DFT results

Pd3Pt3Si8 (P2/m), on the lattice of Pd3Pt3Ge8
functional: MS-PBEl
remark: doubtful: the cells may differ in a second way, such as a distortion that only some of them made, so their differences needn't come from the stated change
density of states within about 0.4 eV of the Fermi level: 0.340 states/eV per atom